Calculated properties

SCAN predicts that Pd₄Bi₄TeSe₃ (R3, rhombohedral) (remark: doubtful: it includes the strain energy of another functional's geometry) has a ΔH_mix relative to PdBiSe (P213) and PdBiTe (P213) of 7.361 meV/atom.